DFT results

Ba3SnO5 (space group I4/mcm, no. 140) by a learned potential, harmonic, on a structure that the potential relaxed and DFT didn't → lowest optical phonon at Γ (negative if imaginary) by a learned potential -88 cm⁻¹, highest phonon at Γ without the LO shift by a learned potential 718 cm⁻¹, lowest phonon among the waves that double the cell (negative if imaginary) by a learned potential -122 cm⁻¹, most imaginary phonon (negative, or 0 if there is none) by a learned potential -122 cm⁻¹, top of the phonon spectrum by a learned potential 744 cm⁻¹